Measurements on unstrained TiO2 (anatase, I41/amd) find a hole mass of 0.8 m_e (298 K). When TiO2(B) in C2/m (+4.5% shear strain between [001] and [010]) is calculated with GFN1-xTB (tight binding) (remark: doubtful), the orientationally averaged effective hole mass (harmonic average) is 2.663 m₀.

We ran HSE06 hybrid DFT on AgAuSn in F-43m, #216 and found that its E<sub>f</sub> is -0.05 eV atom⁻¹.

We ran MACE-MPA-0 (machine-learned potential) on CaBi<sub>2</sub>HfO<sub>6</sub> in R3, #146 and found that its minimum optical phonon frequency ω<sub>min</sub> at the Γ point (imaginary modes negative) is 67.92 cm⁻¹.

We ran DFT (PBEsol) on GdScCu4 in P21/m and found that its E<sub>f</sub> is -0.21 eV atom⁻¹.

When CaTl<sub>2</sub>As<sub>2</sub> in P6<sub>3</sub>/mmc, #194 is calculated with r2SCAN meta-GGA, the stiffness matrix element C33 is 79.92 GPa, the stiffness matrix element C44 is 20.43 GPa, the Poisson's ratio (Hill) is 0.258, the polycrystalline longitudinal elastic wave velocity v<sub>l</sub> is 3.306 km s⁻¹, the polycrystalline transverse sound velocity is 1.887 km s⁻¹ and the Θ<sub>D</sub> (elastic) is 204.3 K.

When strontium nitride in C2/m, #12 is calculated with r2SCAN meta-GGA, the D<sub>calc</sub> is 4.517 g/cm³, the ⟨d<sub>NN</sub>⟩ is 2.559 Å, the a is 15.93 Å, the lattice parameter b is 4.064 Å, the unit-cell parameter c is 10.08 Å and the β (conventional cell) is 100.6 °.

When Y<sub>2</sub>Mo<sub>2</sub>O<sub>7</sub> pyrochlore (+2% biaxial strain in the (001) plane) is calculated with TASK, the total magnetic moment per atom is 0.36 μ_B/atom.

When Zr<sub>2</sub>MnFeIr<sub>2</sub>Al<sub>2</sub> in P-4m2, #115 is calculated with DFT (PBEsol), the D<sub>calc</sub> is 10.37 g/cm³, the ⟨d<sub>NN</sub>⟩ is 2.667 Å, the a is 4.363 Å, the unit-cell parameter c is 6.156 Å and the mean distance d<sub>avg</sub> of the 8 nearest atoms from the Zr site is 2.670 Å.